Calculated properties

| Crystal | Case | Method | Remark | Cl 2p3/2 core ionization energy (relative to the vacuum level of the surface with no adsorbate, calibrated using one experimental peak) [eV] |
|---|---|---|---|---|
| bare monoclinic HfO2(001) | Cl atom (bonded to Hf of the surface) of reacted Cl2 (split into Cl (on Hf) and Cl (on O)), coverage 0.95 per nm² | PBEsol ΔSCF on r2SCAN+rVV10 geometries | its lab check passed, but had no case like this; the surface is metastable, as it has a lower form; other products may be lower | 204.11 |